Computed values

At the ωB97M-V/SMD//B3LYP-D4 with no outer waters level, [GeF₂(OH)₃]− in water (trigonal bipyramid, spin singlet) shows a minimum germanium–fluorine Wiberg bond index of 0.46, a max Wiberg BO for Ge–F bonds of 0.49 and a Ge-OH bond order (Wiberg) of 0.72.
At the ωB97M-V/SMD//B3LYP-D4 with no outer waters level, aqueous [GeF5(OH)]²⁻ (octahedral, singlet) shows a minimum germanium–fluorine Wiberg bond index of 0.49, a max Wiberg BO for Ge–F bonds of 0.50 and a Ge-OH bond order (Wiberg) of 0.62.
According to ωB97M-V/SMD//B3LYP-D4 with no outer waters, [GeF₅(H₂O)]− in water (octahedral, S = 0) has a minimum germanium–fluorine Wiberg bond index of 0.53, a max Wiberg BO for Ge–F bonds of 0.55 and a Wiberg index of the germanium–water bond of 0.34.